Cd3Ag5 in Pm
functional: PBEsol
mean distance from the Cd site to its 12 nearest neighbours: 2.953 Å

LiCd7 in P-6m2, #187
functional: PBEsol
remark: doubtful
mean distance from the Cd site to its 12 nearest neighbours: 3.066 Å